compound  symmetry  system  theory  remark  result
Ti$_4$C$_3$N  Pm$\bar{3}$m, No. 221  uniaxial strain ∥ [001]: +1.5%  DFT (LDA)  -  density of states within about 0.2 eV of the Fermi level 0.218 states/eV per atom; energy relative to the unstrained cell 3.577 meV/atom; uniaxial stress, positive in tension 7.868 GPa
GaAl$_2$  I4/mmm, No. 139  +1.6% strain along [100], no Poisson relaxation  DFT-PBEsol  doubtful: the k-mesh, or the interpolation on it, may be too coarse  density of states within about 0.2 eV of the Fermi level 0.359 states/eV per atom; mean Fermi velocity 13.22 10⁵ m/s; energy relative to the unstrained cell 1.519 meV/atom; uniaxial stress, positive in tension 2.100 GPa
HfTi$_3$MoN$_5$  R3m, No. 160  -  DFT-PBE  -  density of states within about 0.2 eV of the Fermi level 0.470 states/eV per atom
Hf$_2$V$_3$N$_5$  R$\bar{3}$m, No. 166  -  DFT-PBEsol  -  density of states within about 0.2 eV of the Fermi level 0.667 states/eV per atom
TiTaRuAl  P4mm  -  rSCAN  -  density of states within about 0.2 eV of the Fermi level 1.089 states/eV per atom; mean Fermi velocity 2.538 10⁵ m/s
NiAs-type nickel monosulfide  -  -  LDA+SOC  -  density of states within about 0.2 eV of the Fermi level 0.665 states/eV per atom; mean Fermi velocity 3.400 10⁵ m/s
cobalt monosilicide  F$\bar{4}$3m, No. 216  -  DFT (LDA)  -  density of states within about 0.2 eV of the Fermi level 0.495 states/eV per atom; mean Fermi velocity 5.772 10⁵ m/s
CoPt$_3$Si$_4$  Pm, No. 6  applied [010]–[001] shear of +3%  DFT-r2SCAN  -  density of states within about 0.2 eV of the Fermi level 0.248 states/eV per atom